Relaxed structures from a DFT study of these cases:
- interstitial C in ScSi (Cmcm)
- interstitial C next to a vacancy of Sc in ScSi (Cmcm)
- C on Si's site in ScSi (Cmcm)

They can include metastable forms and reference structures, such as a clean host or a free molecule. Learned potentials proposed many of the starting structures, and made any amorphous part.

A periodic cell (CSc96Si95), relaxed in r2SCAN:
192
Lattice="15.961 0 0 -7.9805 9.8928 -10.9964 -7.9805 9.8928 10.9964" pbc="T T T"
Si -1.995 10.693 -10.083
Si -6 9.102 -8.271
Si -1.995 9.097 -8.253
Si 2.01 9.102 -8.271
Si 5.985 9.095 -8.296
Sc -7.99 11.271 -8.269
Sc -4.001 11.27 -8.261
Sc 0.011 11.27 -8.261
Sc 3.999 11.271 -8.269
Sc -3.996 8.518 -6.426
Sc 0.006 8.518 -6.426
Sc 3.998 8.518 -6.432
Sc 7.973 8.518 -6.432
Si -5.993 10.689 -6.426
Si -1.995 10.692 -6.423
Si 2.003 10.689 -6.426
Si 5.985 10.688 -6.433
Sc -9.976 13.463 -6.415
Sc -5.986 13.464 -6.417
Sc -1.995 13.468 -6.415
Sc 1.996 13.464 -6.417
Si -0.011 4.128 -4.574
Si 3.989 4.149 -4.582
Si 7.982 4.149 -4.582
Si 11.982 4.128 -4.574
Sc -1.995 6.316 -4.581
Sc 1.991 6.315 -4.581
Sc 5.985 6.321 -4.579
Sc 9.98 6.315 -4.581
Si -5.989 9.091 -4.589
Si -1.995 9.093 -4.588
Si 1.999 9.091 -4.589
Si 5.985 9.095 -4.591
Sc -7.984 11.266 -4.586
Sc -3.992 11.265 -4.587
Sc 0.002 11.265 -4.587
Sc 3.993 11.266 -4.586
Si -7.981 14.041 -4.583
Si -3.989 14.041 -4.583
Si -0.001 14.041 -4.583
Si 3.99 14.041 -4.583
Sc -1.995 3.486 -2.749
Sc 1.989 3.562 -2.749
Sc 5.985 3.57 -2.749
Sc 9.982 3.562 -2.749
Si -3.979 5.73 -2.749
Si -0.011 5.73 -2.749
Si 3.988 5.742 -2.749
Si 7.983 5.742 -2.749
Sc -3.991 8.51 -2.749
Sc 0 8.51 -2.749
Sc 3.992 8.517 -2.749
Sc 7.979 8.517 -2.749
Si -5.987 10.685 -2.749
Si -1.995 10.687 -2.749
Si 1.997 10.685 -2.749
Si 5.985 10.69 -2.749
Sc -9.976 13.462 -2.749
Sc -5.985 13.46 -2.749
Sc -1.995 13.465 -2.749
Sc 1.995 13.46 -2.749
Si -11.969 15.634 -2.749
Si -7.983 15.634 -2.749
Si -3.994 15.629 -2.749
Si 0.003 15.629 -2.749
Sc -0.077 1.356 -1.031
Sc 12.048 1.356 -1.031
Sc 3.991 1.377 -0.918
Sc 7.979 1.377 -0.918
Si -0.011 4.128 -0.924
Si 3.989 4.149 -0.916
Si 7.982 4.149 -0.916
Si 11.982 4.128 -0.924
Sc -1.995 6.316 -0.917
Sc 1.991 6.315 -0.917
Sc 5.985 6.321 -0.92
Sc 9.98 6.315 -0.917
Si -5.989 9.091 -0.909
Si -1.995 9.093 -0.91
Si 1.999 9.091 -0.909
Si 5.985 9.095 -0.908
Sc -7.984 11.266 -0.912
Sc -3.992 11.265 -0.911
Sc 0.002 11.265 -0.911
Sc 3.993 11.266 -0.912
Si -7.981 14.041 -0.915
Si -3.989 14.041 -0.915
Si -0.001 14.041 -0.915
Si 3.99 14.041 -0.915
Sc -9.976 16.213 -0.916
Sc -5.989 16.212 -0.917
Sc -1.995 16.242 -0.931
Sc 1.999 16.212 -0.917
Si 1.969 0.805 0.886
Si 10.002 0.805 0.886
Si 13.966 0.825 0.861
Sc -1.995 3.572 0.911
Sc 1.99 3.572 0.91
Sc 5.985 3.575 0.918
Sc 9.981 3.572 0.91
Si -3.988 5.737 0.913
Si -0.002 5.737 0.913
Si 3.991 5.747 0.918
Si 7.98 5.747 0.918
Sc -3.996 8.518 0.928
Sc 0.006 8.518 0.928
Sc 3.998 8.518 0.934
Sc 7.973 8.518 0.934
Si -5.993 10.689 0.928
Si -1.995 10.692 0.925
Si 2.003 10.689 0.928
Si 5.985 10.688 0.935
Sc -9.976 13.463 0.917
Sc -5.986 13.464 0.919
Sc -1.995 13.468 0.917
Sc 1.996 13.464 0.919
Si -11.971 15.639 0.917
Si -7.981 15.639 0.917
Si -3.989 15.645 0.909
Si -0.002 15.645 0.909
Sc -11.976 18.414 0.912
Sc -7.976 18.414 0.912
Sc -3.97 18.429 0.853
Sc -0.02 18.429 0.853
Si 0 4.15 2.747
Si 3.988 4.154 2.75
Si 7.983 4.154 2.75
Si 11.971 4.15 2.747
Sc -1.995 6.322 2.749
Si -3.993 14.047 2.748
Si 0.002 14.047 2.748
Sc -9.976 16.215 2.749
Sc -5.983 16.218 2.746
Sc -1.995 16.222 2.734
Sc 1.993 16.218 2.746
Sc 1.998 6.325 2.752
Sc 5.985 6.329 2.764
Sc 9.973 6.325 2.752
Si -6 9.102 2.773
Si -1.995 9.097 2.755
Si 2.01 9.102 2.773
Si 5.985 9.095 2.798
Sc -7.99 11.271 2.771
Sc -4.001 11.27 2.763
Sc 0.011 11.27 2.763
Sc 3.999 11.271 2.771
Si -7.981 14.043 2.751
Si 3.99 14.043 2.751
Si -3.99 5.746 4.581
Si 0 5.746 4.581
Si 3.992 5.752 4.589
Si 7.979 5.752 4.589
Sc -3.995 8.521 4.586
Sc 0.005 8.521 4.586
Sc 4.01 8.536 4.645
Sc 7.96 8.536 4.645
Si -6.012 10.698 4.612
Si -1.995 10.693 4.584
Si 2.021 10.698 4.612
Si 5.985 10.718 4.637
Sc -9.976 13.465 4.587
Sc -5.991 13.465 4.588
Sc -1.995 13.467 4.58
Sc 2.001 13.465 4.588
Si -11.969 15.63 4.586
Si -7.982 15.63 4.586
Si -3.99 15.639 4.58
Si -0.001 15.639 4.58
Sc -1.995 6.321 6.414
Sc 1.992 6.32 6.416
Sc 5.985 6.349 6.429
Sc 9.979 6.32 6.416
Si -5.983 9.096 6.425
Si -1.995 9.096 6.415
Si 1.993 9.096 6.425
Sc -3.989 11.27 6.416
Sc -0.001 11.27 6.416
Sc -8.057 11.249 6.529
Sc 4.067 11.249 6.529
Si 5.985 9.194 6.586
Sc -3.988 8.517 8.247
Sc -0.003 8.517 8.247
Sc 3.971 8.498 8.247
Sc 8 8.498 8.247
C 5.985 10.421 8.247
Si -5.986 10.689 8.247
Si -1.995 10.69 8.247
Si 1.996 10.689 8.247
Si 5.985 9.194 9.909
Si -5.983 9.096 10.07
Si -1.995 9.096 10.08
Si 1.993 9.096 10.07

A periodic cell (CSc95Si96), relaxed in r2SCAN:
192
Lattice="15.961 0 0 -7.9805 9.8928 -10.9964 -7.9805 9.8928 10.9964" pbc="T T T"
Si -6.001 10.696 -10.089
Si -1.995 10.696 -10.091
Si 2.01 10.696 -10.089
Si 5.985 10.69 -10.081
Si -5.993 9.099 -8.256
Si -1.995 9.095 -8.261
Si 2.003 9.099 -8.256
Sc -4 11.272 -8.269
Sc 0.01 11.272 -8.269
Si 5.985 9.085 -8.234
Sc -7.981 11.26 -8.233
Sc 3.99 11.26 -8.233
Si -1.995 10.731 -6.454
Sc -3.997 8.518 -6.442
Sc 0.006 8.518 -6.442
Sc 3.978 8.516 -6.4
Sc 7.993 8.516 -6.4
Si -5.978 10.68 -6.411
Si 1.988 10.68 -6.411
Si 5.985 10.683 -6.402
Sc -9.976 13.459 -6.39
Sc -5.972 13.457 -6.403
Sc -1.995 13.478 -6.433
Sc 1.982 13.457 -6.403
Sc -1.995 6.355 -4.858
Si -1.995 9.166 -4.672
Si 3.976 4.148 -4.578
Si 7.994 4.148 -4.578
Si -0.07 4.176 -4.59
Si 12.041 4.176 -4.59
Sc 1.928 6.324 -4.55
Sc 5.985 6.316 -4.566
Sc 10.043 6.324 -4.55
Si -5.947 9.086 -4.568
Si 1.957 9.086 -4.568
Si 5.985 9.089 -4.575
Sc -7.968 11.259 -4.572
Sc -3.983 11.277 -4.595
Sc -0.007 11.277 -4.595
Sc 3.978 11.259 -4.572
Si -7.972 14.037 -4.573
Si -3.98 14.041 -4.583
Si -0.01 14.041 -4.583
Si 3.981 14.037 -4.573
Sc 1.975 3.573 -2.749
Sc 5.985 3.577 -2.749
Sc 9.996 3.573 -2.749
Si -3.751 5.747 -2.749
Si -0.239 5.747 -2.749
Si 3.954 5.743 -2.749
Si 8.017 5.743 -2.749
C -1.995 6.585 -2.749
Sc -3.864 8.456 -2.749
Sc -0.127 8.456 -2.749
Sc 3.978 8.516 -2.749
Sc 7.992 8.516 -2.749
Si -5.955 10.68 -2.749
Si -1.995 10.663 -2.749
Si 1.964 10.68 -2.749
Si 5.985 10.687 -2.749
Sc -9.976 13.459 -2.749
Sc -5.972 13.458 -2.749
Sc -1.995 13.45 -2.749
Sc 1.982 13.458 -2.749
Si -11.976 15.635 -2.749
Si -7.976 15.635 -2.749
Si -3.981 15.633 -2.749
Si -0.009 15.633 -2.749
Sc -0.019 1.383 -0.918
Sc 3.985 1.377 -0.92
Sc 7.986 1.377 -0.92
Sc 11.99 1.383 -0.918
Si 3.976 4.148 -0.92
Si 7.994 4.148 -0.92
Si -0.07 4.176 -0.908
Si 12.041 4.176 -0.908
Sc 1.928 6.324 -0.948
Sc 5.985 6.316 -0.932
Sc 10.043 6.324 -0.948
Si -5.947 9.086 -0.93
Si 1.957 9.086 -0.93
Si 5.985 9.089 -0.923
Sc -7.968 11.259 -0.926
Sc -3.983 11.277 -0.903
Sc -0.007 11.277 -0.903
Sc 3.978 11.259 -0.926
Si -7.972 14.037 -0.925
Si -3.98 14.041 -0.915
Si -0.01 14.041 -0.915
Si 3.981 14.037 -0.925
Sc -9.976 16.212 -0.921
Sc -5.975 16.216 -0.925
Sc -1.995 16.212 -0.914
Sc 1.984 16.216 -0.925
Si -1.995 9.166 -0.827
Sc -1.995 6.355 -0.64
Sc 1.981 3.575 0.904
Sc 5.985 3.577 0.906
Sc 9.99 3.575 0.904
Si 3.974 5.749 0.901
Si 7.997 5.749 0.901
Sc -3.997 8.518 0.944
Sc 0.006 8.518 0.944
Sc 3.978 8.516 0.902
Sc 7.993 8.516 0.902
Si -5.978 10.68 0.912
Si 1.988 10.68 0.912
Si 5.985 10.683 0.904
Sc -9.976 13.459 0.892
Sc -5.972 13.457 0.904
Sc -1.995 13.478 0.934
Sc 1.982 13.457 0.904
Si -11.982 15.635 0.899
Si -7.969 15.635 0.899
Si -3.982 15.635 0.916
Si -0.008 15.635 0.916
Sc -11.976 18.412 0.907
Sc -7.975 18.412 0.907
Sc -3.983 18.413 0.915
Sc -0.008 18.413 0.915
Sc -1.995 3.556 0.986
Si -4.04 5.719 0.978
Si 0.049 5.719 0.978
Si -1.995 10.731 0.955
Si 3.987 4.155 2.738
Si 7.984 4.155 2.738
Sc 5.985 6.323 2.737
Si 5.985 9.085 2.735
Sc -7.981 11.26 2.735
Sc 3.99 11.26 2.735
Si -7.968 14.021 2.711
Si 3.978 14.021 2.711
Sc -9.976 16.21 2.711
Sc -5.965 16.217 2.724
Sc 1.975 16.217 2.724
Si 0.013 4.129 2.787
Si 11.958 4.129 2.787
Sc -1.995 6.317 2.787
Sc 2.015 6.325 2.774
Sc 9.955 6.325 2.774
Si -5.993 9.099 2.758
Si -1.995 9.095 2.762
Si 2.003 9.099 2.758
Sc -4 11.272 2.771
Sc 0.01 11.272 2.771
Si -3.994 14.048 2.761
Si 0.003 14.048 2.761
Sc -1.995 16.216 2.761
Sc -9.976 13.449 4.512
Si -12.02 15.612 4.521
Si -7.931 15.612 4.521
Si -4.002 5.743 4.599
Si 0.011 5.743 4.599
Si 3.998 5.743 4.582
Si 7.972 5.743 4.582
Sc -3.995 8.519 4.591
Sc 0.005 8.519 4.591
Sc 3.998 8.52 4.584
Sc 7.973 8.52 4.584
Si -6.001 10.696 4.591
Si -1.995 10.696 4.593
Si 2.01 10.696 4.591
Si 5.985 10.69 4.583
Sc -6 13.468 4.594
Sc -1.995 13.469 4.593
Sc 2.009 13.468 4.594
Si -4.006 15.642 4.598
Si 0.016 15.642 4.598
Sc -1.995 6.319 6.419
Sc 2.006 6.323 6.424
Sc 5.985 6.32 6.413
Sc 9.965 6.323 6.424
Si -5.995 9.101 6.419
Si -1.995 9.098 6.419
Si 2.005 9.101 6.419
Si 5.985 9.094 6.417
Sc -8 11.276 6.416
Sc -3.996 11.27 6.418
Sc 0.005 11.27 6.418
Sc 4.009 11.276 6.416
Sc -3.995 8.521 8.247
Sc 0.005 8.521 8.247
Sc 3.996 8.51 8.247
Sc 7.975 8.51 8.247
Si -6.001 10.703 8.247
Si -1.995 10.695 8.247
Si 2.011 10.703 8.247
Si 5.985 10.669 8.247
Si -5.995 9.101 10.075
Si -1.995 9.098 10.075
Si 2.005 9.101 10.075
Si 5.985 9.094 10.077
